| Formula | Space group | Theory | Remark | Mixing energy relative to Hf3Se5Te and Hf3S5Te in the R3 structure [meV/atom] |
|---|---|---|---|---|
| triclinic Hf3S3Se2Te | P1 | r²SCAN+rVV10 | doubtful: it includes the strain energy of another functional's geometry | 0.141 |